| crystal | system | theory | remark | result |
|---|---|---|---|---|
| vacant N site near the boundary between Al2O3 and GaN(0001) | at a depth of 1.5 Å in GaN, measured from interface 1 between its Ga face (0001) and Al2O3 | HSE | one site in one model; a metastable level; this method missed its lab check | Fermi level position above the GaN VBM where the stable charge state changes between 0 and -1 2.74 eV |
| Ga dangling bond back-bonded to three N atoms near the interface of SiO2 on the polar faces of GaN | at a depth of 0.6 Å in GaN, measured from interface 1 between its Ga face (0001) and SiO2 | HISS | one site in one model; the same calculation in HSE06 failed its lab check on Si and SiC | Fermi level position above the GaN VBM where the stable charge state changes between +1 and 0 3.41 eV |